trigonal ZrVN2 (P-3m1), neutral zirconium vacancy (Vac_Zr), -4.5% biaxial epitaxial strain on (0001) (ordered-phase indexing), 36-atom simulation cell, elemental phases as reference | SevenNet-0 (machine-learned potential) | formation energy E_f -0.44 eV
L12 CoNi3 (Pm-3m), neutral Ni vacancy, 32-atom cell, Ni-rich | DFT (r2SCAN) (remark: doubtful: the cells may be in different spin or electronic states, so their differences needn't come from the stated change) | formation energy E_f 1.18 eV
SnGeSi2O8 (Immm), neutral O vacancy (next to 2 Si), 36-atom cell, from the pure elements | DFT (PBEsol) | formation energy E_f 3.89 eV
hexagonal CaGa2 (P63/mmc), neutral calcium vacancy (V_Ca), in the gallium-rich limit, using a cell of 24 atoms | PBE+D3(BJ) (remark: doubtful: it includes the strain energy of another functional's geometry) | formation energy E_f 0.84 eV